[DFT (PBEsol)] titanium vanadium oxide TiVO4 (Cmmm, No. 65), substitutional Nb on the vanadium site, substituted fraction x = 1/4: ΔE_sub = -1.35 eV
[HSE06@PBE] rutile tin dioxide(100) surface (P42/mnm, No. 136), t_film = 7.2 Å: electron affinity = 6.21 eV; vs measured: SnO2 (P42/mnm): electron affinity 4.8 eV